Computed values

r2SCAN gives a (110)-oriented Sc$_4$TiIr$_5$ surface (P4/mmm) (8.7 Å slab) a calculated electronic band gap of 0.0 eV. HSE06 predicts that a (11$\bar{2}$0)-oriented Sc$_3$S$_2$ surface (R$\bar{3}$m) (5.3 Å slab) has a calculated electronic band gap of 0.0 eV. MACE-MPA-0 (machine-learned potential) gives Zr$_4$Ag$_3$Pd$_5$Sn$_4$ (P$\bar{4}$3m) an average volume per atom of 19 Å^3/atom. r2SCAN gives Ni$_2$AuCu (P4mm) (remark: doubtful: it includes the strain energy of another functional's geometry) a formation energy of 0.1 eV atom⁻¹. HSE06 gives a neutral Sr vacancy in SrCa3Zn2 (P4mm) (24-atom cell) an electronic DOS in a window of about ±0.4 eV centered on the Fermi energy of 0.723 states/eV per atom. PBEsol gives Sn3Bi6Sb2As (C2/m) an average volume per atom of 30 Å^3/atom. HSE06 gives Mo$_3$VS$_6$Se$_2$ (P$\bar{6}$m2) an electronic DOS in a window of about ±0.4 eV centered on the Fermi energy of 0.006 states/eV per atom and a maximum local spin moment of 1.270 μB. r²SCAN+rVV10 predicts that Mn$_\text{Cu}$ in 2H delafossite copper aluminum dioxide (1 of 8 replaced) has a ΔE$_{sub}$ of -0.4 eV. rMS-RPBEl gives a (010)-oriented Hg$_2$ZnS$_3$ surface (Cmc2$_1$) (7.0 Å slab) an IP of 5.6 eV. PBEsol gives In$_\text{Ga}$ in Ca$_2$GaAl (Cmcm) (1 of 8 replaced) an electronic DOS in a window of about ±0.4 eV centered on the Fermi energy of 0.627 states/eV per atom. PBEsol gives Ba2Sn2S3O3 (Fmmm) a formation energy of -1.5 eV atom⁻¹. r2SCAN gives a (11$\bar{2}$0)-oriented In$_3$AlAs$_4$ surface (P3m1) (6.3 Å slab) an IP of 5.5 eV.